[vdW-DF] AgO2 (space group Cmcm): volume per atom = 13.1 A^3/atom
[PET-OMat-S (machine-learned potential)] zinc-blende AlP (space group F-43m): volume per atom = 20.9 A^3/atom
[LDA] Hf5Nb3 (space group Pm), at 10 GPa: volume per atom = 18.2 A^3/atom
[r2SCAN+rVV10] trigonal Ga3AlN4 (space group No. 156): volume per atom = 11.1 A^3/atom